When La4YMg5 [P4/mmm] is calculated with r²SCAN, the mean Bader charge on lanthanum atoms is 0.63 e, the mean Bader charge on yttrium atoms is 0.95 e and the mean Bader charge on magnesium atoms is -0.70 e. When Ba<sub>2</sub>PuS<sub>6</sub>Th [P2<sub>1</sub>/c, #14] is calculated with r²SCAN+rVV10, the effective density of states for holes at T = 300 K is 5.6e+19 cm^-3, the spacing between the uppermost valence band and the next one of like spin is 0.00 eV and the splitting between the highest spin-up and highest spin-down valence states is 0.38 eV. When Cu<sub>10</sub>MgSc [Pmmm, #47] is calculated with r²SCAN, the mean Bader charge on scandium atoms is 1.66 e, the mean Bader charge on magnesium atoms is 1.59 e and the mean Bader charge on copper atoms is -0.33 e. When LaO<sub>8</sub>P<sub>2</sub>V [C2, #5] is calculated with r²SCAN+U, the Weiss temperature is -4.7 K. When Ge<sub>3</sub>La<sub>2</sub>Zn<sub>5</sub> [Ibam, #72] is calculated with r²SCAN, the intraband plasma frequency is 2.93 eV, the RMS Fermi velocity is 5.09 ×10⁵ m/s, the electrical resistivity times electron MFP is 31.7 ×10⁻¹⁶ Ω m², the minimum unscreened plasma frequency is 2.33 eV, the max. plasma freq. is 3.61 eV and the resistivity × MFP along the best axis is 22.7 ×10⁻¹⁶ Ω m². When F<sub>6</sub>FeSnZn [C2, #5] is calculated with r²SCAN+U, the ΔE<sub>f</sub> is -2.46 eV atom⁻¹. When AsPd<sub>5</sub>Y [P4/mmm, #123] is calculated with r²SCAN, the intraband plasma frequency is 3.20 eV, the RMS Fermi velocity is 4.75 ×10⁵ m/s, the electrical resistivity times electron MFP is 26.1 ×10⁻¹⁶ Ω m², the minimum unscreened plasma frequency is 3.08 eV, the max. plasma freq. is 3.42 eV and the resistivity × MFP along the best axis is 25.4 ×10⁻¹⁶ Ω m². We ran r²SCAN on Y2CuGe4 [Amm2] and found that its ΔE<sub>f</sub> is -0.62 eV atom⁻¹. We ran HSE06 on Bi<sub>4</sub>Ca<sub>3</sub>Sr<sub>2</sub> [P2<sub>1</sub>/c, #14] and found that its computed band-gap energy is 0.22 eV. We ran r²SCAN on Ag<sub>4</sub>Al<sub>6</sub>Sr [P-6m2, #187] and found that its mean atomic volume is 18.8 Å³/atom. When Bi<sub>2</sub>I<sub>3</sub>SbSr<sub>6</sub> [C2/m, #12] is calculated with r²SCAN+rVV10, the abs(C<sub>Q</sub>) for Sb is 79.0 MHz and the highest NQR transition frequency for Sb is 23.7 MHz. We ran r²SCAN on K3AgF6 [P21/c] and found that its E<sub>VBM</sub> − E<sub>VBM</sub>(opposite spin) is 0.98 eV and its width of the fully spin-polarized energy window above the CBM is 4.44 eV.